DFT results

Task: estimate the PET-OMAD-S (machine-learned potential) result for In3Al2P4Sb in #160 (remark: without LO-TO splitting).
Answer: top zone-centre optical mode 419 cm-1

Q: What does PET-OMAD-S+D3(BJ) (machine-learned potential) give for GaAl2PSb2 in Imm2 (remark: without LO-TO splitting)?
A: The top zone-centre optical mode is 431 cm-1.

Q: What does PBEsol give for CoNi2Zn in #139 (remark: without LO-TO splitting)?
A: The top zone-centre optical mode is 285 cm-1.

Q: What does MACE-MPA-0 (machine-learned potential) give for Au2SnBi2 in #11 (remark: without LO-TO splitting)?
A: The top zone-centre optical mode is 131 cm-1.

Q: What does MACE-MPA-0 (machine-learned potential) give for Mn2Pd3 in #139 (remark: not the ground state; without LO-TO splitting)?
A: The top zone-centre optical mode is 216 cm-1.

Q: What does MACE-MPA-0 (machine-learned potential) give for PtAuAg2 in #187 (remark: without LO-TO splitting)?
A: The top zone-centre optical mode is 156 cm-1.

Task: estimate the PET-OMat-S (machine-learned potential) result for Ir2RhAl8 in #71 (remark: without LO-TO splitting).
Answer: top zone-centre optical mode 381 cm-1

Task: estimate the PBEsol result for YAu6Al in #12 (remark: without LO-TO splitting).
Answer: top zone-centre optical mode 265 cm-1

Task: estimate the PBEsol result for Au4CuGa2 in Pbam (remark: without LO-TO splitting).
Answer: top zone-centre optical mode 202 cm-1

Task: estimate the PET-MAD-S 1.6 (machine-learned potential) result for AgTeF6 in #225 (remark: without LO-TO splitting).
Answer: top zone-centre optical mode 454 cm-1

Task: estimate the PET-OMAD-S (machine-learned potential) result for La3Pd2Au3 in #63 (remark: without LO-TO splitting).
Answer: top zone-centre optical mode 147 cm-1

Task: estimate the PET-MAD-S 1.6 (machine-learned potential) result for SrCa2Au in #99 (remark: without LO-TO splitting).
Answer: top zone-centre optical mode 167 cm-1

Q: What does PBEsol give for MgScZr2 in #99 (remark: without LO-TO splitting)?
A: The top zone-centre optical mode is 233 cm-1.

Q: What does PBEsol give for RhPtCu4 in #123 (remark: without LO-TO splitting)?
A: The top zone-centre optical mode is 258 cm-1.

Q: What does PET-OMat-S (machine-learned potential) give for WMn2Si in Fm-3m (remark: without LO-TO splitting)?
A: The top zone-centre optical mode is 331 cm-1.

Q: What does PBEsol give for W3GeSi5 in #107 (remark: without LO-TO splitting)?
A: The top zone-centre optical mode is 446 cm-1.

Q: What does MACE-MPA-0 (machine-learned potential) give for Cs2MgI4 in I4/mmm (remark: without LO-TO splitting)?
A: The top zone-centre optical mode is 172 cm-1.

Q: What does MACE-MPA-0 (machine-learned potential) give for Ca4Ag2ZnGa in #166 (remark: without LO-TO splitting)?
A: The top zone-centre optical mode is 165 cm-1.

Task: estimate the PET-OMat-S (machine-learned potential) result for Sc2SbTe in #160 (remark: without LO-TO splitting).
Answer: top zone-centre optical mode 219 cm-1

Q: What does PET-OMat-S (machine-learned potential) give for Ta2Mn3Si in #194 (remark: without LO-TO splitting)?
A: The top zone-centre optical mode is 431 cm-1.

Task: estimate the PBEsol result for Na2Pb2S3 in C2/m (remark: without LO-TO splitting).
Answer: top zone-centre optical mode 251 cm-1

Task: estimate the PBEsol result for Ti6TaCo5 in #71 (remark: without LO-TO splitting).
Answer: top zone-centre optical mode 303 cm-1

Q: What does PBEsol give for Fe4Pt2Pd3 in #12 (remark: without LO-TO splitting)?
A: The top zone-centre optical mode is 251 cm-1.

Q: What does PET-MAD-S 1.6 (machine-learned potential) give for Mg3Y2 in #123 (remark: without LO-TO splitting)?
A: The top zone-centre optical mode is 230 cm-1.

Task: estimate the PBEsol result for Pd2InSb in P21/c (remark: without LO-TO splitting).
Answer: top zone-centre optical mode 198 cm-1

Q: What does PET-MAD-S 1.6 (machine-learned potential) give for Ra2LuMoO6 in #225 (remark: without LO-TO splitting)?
A: The top zone-centre optical mode is 656 cm-1.

Q: What does PET-OMat-S (machine-learned potential) give for In4GaTe3Se2 in #166 (remark: without LO-TO splitting)?
A: The top zone-centre optical mode is 122 cm-1.

Q: What does PBEsol give for Hg3ZnS4 in #8 (remark: without LO-TO splitting)?
A: The top zone-centre optical mode is 308 cm-1.

Task: estimate the PBEsol result for SrAu3 in #166 (remark: without LO-TO splitting).
Answer: top zone-centre optical mode 142 cm-1

Task: estimate the PET-OMAD-S (machine-learned potential) result for Zn3SSeTe in #44 (remark: without LO-TO splitting).
Answer: top zone-centre optical mode 277 cm-1

Task: estimate the MACE-MPA-0 (machine-learned potential) result for Ba4AsP in #123 (remark: without LO-TO splitting).
Answer: top zone-centre optical mode 157 cm-1

Q: What does PBEsol give for Ba2Pt4InSn in #164 (remark: without LO-TO splitting)?
A: The top zone-centre optical mode is 194 cm-1.